* intermetallic La₆RhPd₅ [Immm, No. 71]: r²SCAN DOS at the Fermi level 0.71 per eV per atom